First-principles data

1. glassy InGaZnO4, O atom (bonded to 1 In and 2 Ga; 3.62 Å from the defect) at interstitial H (charge +1; as a hydroxyl; nearest metals Ga at 2.4 Å, Zn at 2.6 Å, Ga at 2.6 Å, Ga at 3.1 Å and Zn at 3.1 Å): LAK on r2SCAN geometries (remark: such values missed their lab check; a learned potential made the glass) ¹⁷O quadrupole coupling C_Q (eQV_zz/h) 3.79 MHz